Within DD-PBE0 on HSE06 geometries, Zn on Mg's site in MgO (space group Fm-3m) (charge +1, spin 1/2, about D2h symmetry, nucleus: Mg with 6 O at 2.06 to 2.23 Å, 2.23 Å from the atom with the most spin, mean of 2 alike) (remark: the isotropic part lacks core polarization) is found to have a ²⁵Mg isotropic hyperfine coupling constant of 1.68 MHz and a b(²⁵Mg) = (A∥ − a)/2 of -0.29 MHz.